Calculated properties

Within HSE06, NiAs-type AlP in P63/mmc is found to have a density of states within about 0.4 eV of the Fermi energy of 0.123 states/eV per atom.
Within TM, MgLaAgSi2 in I-4m2 (remark: doubtful: it includes the strain energy of another functional's geometry) is found to have an enthalpy of formation of -0.53 eV/atom.
Within HSE06, a substitutional In impurity at the Ge site (In_Ge) in alpha-GeTe in R3m (1 of 27 replaced) (remark: doubtful) is found to have a ΔE_sub of -0.31 eV.
Within PBEsol, a neutral Zn vacancy in SrRuZnP in P4/nmm (32-atom cell, from the pure elements) (remark: doubtful) is found to have a defect formation enthalpy ΔHf of 0.40 eV.
Within r2SCAN, a substitutional W impurity at the Mo site (W_Mo) in V2Mo2Al3 in R-3m (1 of 8 replaced) is found to have a ΔE_sub of 0.31 eV.
A neutral Sr vacancy defect (Vac_Sr) (6-fold site) in Sr4Te3 in R-3m (cell size N_atoms = 28) was studied in PBEsol (remark: doubtful: the moment doesn't fit the electron count, so bands are partly filled on this k-mesh), where its total magnetization of the cell equals 1.556 μ_B and its largest local spin magnetic moment μ_spin equals 0.041 μ_B.
A substitutional Li impurity at the Sn site (Li_Sn) in Cd3SnSe4 in I-42m (1 of 4 replaced) was studied in HSE06 (remark: doubtful: it includes the strain energy of another functional's geometry), where its ΔE_sub equals -2.12 eV.
TiZn6 in R-3m was studied in HSE06, where its theoretical bandgap energy equals 0.00 eV.
Sc3Au2Al4 in C2/m was studied in r2SCAN, where its mean Al–neighbor distance (3 nearest neighbors) equals 2.574 Å.
Within r2SCAN, the (001) face of Sr3Au2Ge2 in C2/m (film 21.7 angstroms in thickness) is found to have a mean nearest-neighbour distance of 2.842 Å, a film thickness t from the outermost nuclear positions of 20.10 Å and a shortest nearest-neighbor distance of 2.478 Å.
Within PBEsol, elpasolite Cs2NaUCl6 is found to have a cell length a of 10.85 Å. Experimentally, it has a = 10.935 Å.
Within HSEsol, Ta2RhAl3 in P63/mmc is found to have a density of states within about 0.4 eV of the Fermi energy of 0.450 states/eV per atom.